lead selenate [P2<sub>1</sub>/c, monoclinic] was studied in derived from HSE06, and from the study of self-trapping (r2SCAN+rVV10, with the carrier's self-interaction removed), with any spin-orbit correction, where its calculated separation of the self-trapped hole level from the CBM (any SOC correction included in the gap) equals 3.26 eV.
Within r²SCAN, a neutral Pd vacancy in La3Pd3Cu2 [P-62m] is found to have a total magnetic moment change ΔM upon vacancy formation of 0.00 μB.
Fe4GaAl3 [P4/mmm] was studied in r²SCAN, where its net spin moment equals 0.0 μB per atom.
Pd<sub>5</sub>GeBi [P4/mmm, tetragonal] was studied in r²SCAN, where its bulk modulus equals 146 GPa.
Within r2SCAN+rVV10, Cu<sub>2</sub>CdSnSe<sub>3</sub>S [Cm, monoclinic] is found to have a modulus of rigidity of 22 GPa and an elastic modulus of 60 GPa.
The (11-21) surface plane of Sc<sub>6</sub>O [P-31m, trigonal] was studied in GGA-PBEsol, where its surface energy γ equals 1.3 J m⁻².
Within r²SCAN, TiGeSi [Cmcm, orthorhombic] is found to have a net spin moment of 0.0 μB per atom.
Ba5Y8Zn4O21 [I4/m] was studied in r²SCAN, where its bulk modulus equals 131 GPa.
BaZn<sub>2</sub>P<sub>2</sub> [I4/mmm, tetragonal] was studied in r²SCAN, where its modulus of rigidity equals 33 GPa and its elastic modulus equals 84 GPa.
Within r²SCAN, DyNi2P2 [I4/mmm] is found to have an enthalpy of formation of -1.1 eV/atom.
Within HSE06, as a correction to r2SCAN+rVV10, the (001) surface of LiBiO2 [P4/nmm] (remark: the crystal distorts in a learned potential) is found to have an ionization energy of the lowest-energy surface (HSE06) of 4.60 eV and a HSE06 electron affinity of 3.17 eV.
BiCu3S4 [I-42m] was studied in r²SCAN, where its ρ equals 5.42 g/cm3, its energy above the convex hull of competing phases equals 35 meV/atom, its crystal binding energy relative to isolated atoms equals 3.52 eV/atom and its DOS at the Fermi level equals 0.57 per eV per atom.
Within r²SCAN, K<sub>2</sub>CuP [Cmcm, orthorhombic] is found to have a ρ of 2.76 g/cm3, an energy above the convex hull of competing phases of -28 meV/atom and a crystal binding energy relative to isolated atoms of 2.68 eV/atom.
ZnSbO<sub>2</sub>Cl [P2<sub>1</sub>/m, monoclinic] was studied in DD-r2SCANH with spin-orbit coupling, where its bandgap difference (lowest direct − fundamental, DD-r2SCANH) equals 0.37 eV.
Within r²SCAN, the (314) surface of Ca3YPt4 [I4/mmm] is found to have a surface energy γ of 1.0 J m⁻².
Within HSE06+D3, CdSb4Te7 [P-3m1] is found to have a net spin moment of 0.0 μB per atom.
A carbon interstitial defect in Zn<sub>2</sub>Sn<sub>2</sub>Sb<sub>3</sub>P [C2, monoclinic] was studied in r2SCAN+rVV10, where its E<sub>bind</sub> (single C interstitial) equals -3.66 eV, its ΔV on adding one C atom equals 15.3 Å³ and its change in total magnetization of the cell upon insertion of one C atom equals 2 μB.
Within HSE, Zn2GeSiAs4 [I-4] is found to have a p-type Fermi surface complexity factor calculated with the HSE06 hybrid functional of 1.0, a HSE06 hole effective mass along the lightest direction of 0.30 mₑ, a largest eigenvalue of the HSE06 hole effective mass tensor of 0.42 mₑ, a minimum vertical separation between the two highest valence bands near the VBM (HSE06) of 0.07 eV, an assured p-type complexity factor at the HSE06 level of 1.0 and an assured hole density-of-states effective mass (HSE06) of 0.36 mₑ.
Within r2SCAN+rVV10, black phosphorus is found to have an enthalpy of formation of 0.0 eV/atom. Experimentally, P (red) has a formation enthalpy of -17.6 kJ/mol (298.15 K).
Cu<sub>2</sub>NiTeO<sub>6</sub> [I2<sub>1</sub>2<sub>1</sub>2<sub>1</sub>, orthorhombic] was studied in r2SCAN+U (on a learned potential's structures, which DFT didn't relax again where its forces were small, with any size correction from that potential's own relaxations) (remark: here with no correction for the supercell's size), where its V_O hopping barrier E<sub>mig</sub> for the easiest percolating pathway equals 1.60 eV.
Within r²SCAN, Pt<sub>2</sub>InSb [P-6m2, hexagonal] is found to have a surface energy γ of the lowest-energy face in its most stable termination of 0.81 J m⁻² and a work function ϕ of the energetically favoured termination of the easiest-to-form crystal face of 4.87 eV.
The (010) surface plane of eta2-CuAl was studied in RPBE (remark: on (010), next to Al), where its dissociative adsorption barrier of gas-phase H<sub>2</sub>O (RPBE) equals 0.24 eV, its RPBE energy barrier for H<sub>2</sub>O dissociation from the molecularly adsorbed state equals 0.41 eV, its E<sub>TS</sub> for H<sub>2</sub>O dissociation in RPBE equals 0.24 eV and its RPBE dissociative adsorption energy of H<sub>2</sub>O (adjacent fragments) equals -1.03 eV.
MgNi<sub>3</sub>P<sub>2</sub> [C2/m, monoclinic] was studied in r²SCAN, where its enthalpy of formation equals -0.6 eV/atom.
Cu<sub>7</sub>Si [P-6m2, hexagonal] was studied in r²SCAN, where its modulus of rigidity equals 56 GPa and its elastic modulus equals 150 GPa.
Within HSE, Sm<sub>2</sub>SnI<sub>2</sub> [R-3m, rhombohedral] (remark: 4f levels left out) is found to have a calculated lowest direct bandgap of 0.66 eV.
The (201) surface plane of LaNbN<sub>2</sub> [P4/nmm, tetragonal] was studied in r²SCAN (remark: perhaps lowered by a distortion), where its surface energy γ equals 1.1 J m⁻².
Within r²SCAN, the (221) surface plane of A15 V<sub>3</sub>Co (no spin) is found to have a work function of 3.9 eV.
Within r2SCAN+rVV10, TlCuHfSe3 [Cmcm] is found to have a net spin moment of 0.0 μB per atom.
Within r²SCAN, Hf<sub>8</sub>C<sub>3</sub>N<sub>5</sub> [I4/mmm, tetragonal] is found to have a V/N of 12 Å3/atom.
The (310) surface of Hf3C2O [C2/m] was studied in r2SCAN+rVV10, where its surface energy γ equals 2.1 J m⁻².
Rh3SnB [P4/mbm] was studied in r²SCAN, where its net spin moment equals 0.0 μB per atom.
Within r2SCAN+rVV10, BGO [I-43d, cubic] is found to have a modulus of rigidity of 47 GPa and an elastic modulus of 113 GPa.